Ca2Pb4TeSe3S2 [No. 25] was studied in DFT (PBEsol), where its onset of strong absorption (10 per μm) equals 1.636 eV, its reflectance at 589 nm equals 44.49 %, its refractive index at 589 nm equals 4.647, its extinction coefficient at 589 nm equals 1.263, its refractive index at 193 nm equals 0.912 and its extinction coefficient at 193 nm equals 1.993.
Within B1WC, full-Heusler TiFe2Sn is found to have an onset of strong absorption (10 per μm) of 1.740 eV, a reflectance at 589 nm of 50.39 %, a refractive index at 589 nm of 5.703, an extinction coefficient at 589 nm of 1.027, a refractive index at 193 nm of 1.640 and an extinction coefficient at 193 nm of 2.444.
ScInCrO6 [No. 42] was studied in TASK, where its onset of strong absorption (10 per μm) equals 2.917 eV, its reflectance at 589 nm equals 18.23 %, its refractive index at 589 nm equals 2.490, its extinction coefficient at 589 nm equals 0.000, its refractive index at 193 nm equals 1.993 and its extinction coefficient at 193 nm equals 1.067.
Within rSCAN, rock-salt PbSe [Fm-3m] is found to have an onset of strong absorption (10 per μm) of 1.666 eV, a reflectance at 589 nm of 50.15 %, a refractive index at 589 nm of 5.528, an extinction coefficient at 589 nm of 1.318, a refractive index at 193 nm of 0.818 and an extinction coefficient at 193 nm of 1.398. When it is measured, the refractive index is 4.65 (at 1240 nm).
copper molybdate (CuMoO4) [No. 15] was studied in DFT (r2SCAN), where its onset of strong absorption (10 per μm) equals 2.518 eV, its reflectance at 589 nm equals 25.05 %, its refractive index at 589 nm equals 2.973, its extinction coefficient at 589 nm equals 0.286, its refractive index at 193 nm equals 1.901 and its extinction coefficient at 193 nm equals 0.895.
FeSi-type osmium monosilicide [No. 198] was studied in hybrid DFT (HSE06), where its onset of strong absorption (10 per μm) equals 1.952 eV, its reflectance at 589 nm equals 40.47 %, its refractive index at 589 nm equals 4.400 and its extinction coefficient at 193 nm equals 1.553.
Within hybrid DFT (HSE06), ZnCd4SeS4 [No. 1] is found to have an onset of strong absorption (10 per μm) of 3.780 eV, a reflectance at 589 nm of 17.68 %, a refractive index at 589 nm of 2.451, an extinction coefficient at 589 nm of 0.011, a refractive index at 193 nm of 2.772 and an extinction coefficient at 193 nm of 1.255.
Within hybrid DFT (HSE06), Pb2MgCdSn2Se6 [C2] is found to have an onset of strong absorption (10 per μm) of 1.792 eV, a reflectance at 589 nm of 42.08 %, a refractive index at 589 nm of 4.426, an extinction coefficient at 589 nm of 1.061, a refractive index at 193 nm of 1.348 and an extinction coefficient at 193 nm of 1.676.